Crystal & Space group & Functional & Average high-frequency dielectric constant & Isotropically averaged refractive index n(λ → ∞) & experiment \\
\hline
PbBr$_{2}$ & P4$_{2}$/mnm & DFT (PBE) & 5.049 & 2.247 & PbBr2 (Pnma): refractive index 2.53 (white light) \\